DFT results

Task: estimate the r²SCAN+rVV10 result for AsCsPb (space group P6₃mc).
Answer: density 6.19 g/cm³, energy above competing phases 20 meV/atom and cohesive energy 2.79 eV/atom

Q: What does r²SCAN+U give for BiCu2O4 (space group I-4)?
A: The density is 8.44 g/cm³.

Task: estimate the DFT-r2SCAN result for La₃Se₇ZnZr (space group P6₃).
Answer: density 5.81 g/cm³, energy above competing phases 55 meV/atom, cohesive energy 4.95 eV/atom and states at Fermi level 0.28 per eV per atom

Task: estimate the DFT-r2SCAN result for GeP₂Si (space group R3m).
Answer: density 3.03 g/cm³, energy above competing phases 28 meV/atom and cohesive energy 3.92 eV/atom

Task: estimate the r²SCAN+rVV10 result for Br₂ClI₃NbTl (space group Cc).
Answer: density 5.14 g/cm³, energy above competing phases 14 meV/atom and cohesive energy 3.09 eV/atom

Task: estimate the HSE06+D3 result for Nb₂S₃ (space group R3̄m).
Answer: density 5.62 g/cm³
When Nb2S3 (phase not stated) is measured, the density is 5.9 g/cm³ (pycnometry).

Q: What does r²SCAN+rVV10 give for Tl4PdI6 (space group P4/mnc)?
A: The density is 6.97 g/cm³, the energy above competing phases is 54 meV/atom and the cohesive energy is 2.57 eV/atom.

Q: What does DFT-r2SCAN give for AlBe₂F₇ (space group P312)?
A: The density is 2.55 g/cm³, the energy above competing phases is 36 meV/atom and the cohesive energy is 5.35 eV/atom.

Q: What does DFT-r2SCAN give for B₄BeSiZr₃ (space group P6̄)?
A: The density is 5.61 g/cm³, the energy above competing phases is 114 meV/atom, the cohesive energy is 6.45 eV/atom and the states at Fermi level is 0.10 per eV per atom.

Q: What does DFT-r2SCAN give for HgPt₅Zn₄ (space group Cmcm)?
A: The density is 15.92 g/cm³, the energy above competing phases is 24 meV/atom, the cohesive energy is 3.96 eV/atom and the states at Fermi level is 0.22 per eV per atom.

Task: estimate the DFT-r2SCAN result for O₃RhSc (space group R3̄).
Answer: density 5.84 g/cm³, energy above competing phases 67 meV/atom and cohesive energy 5.89 eV/atom

Q: What does DFT-PBEsol give for Zn(OH)₂·H₂O (space group P1)?
A: The density is 2.62 g/cm³ and the energy above competing phases is 47 meV/atom.